DFT results

Calculations on Ni incorporated on the Ba sublattice in rhombohedral barium titanate with DD-RSH-CAM yield a distance from the Ni atom to its nearest neighbour, O (charge -2) of 2.07 Å and a displacement of the Ni atom from the lattice site (charge -2) of 1.33 Å.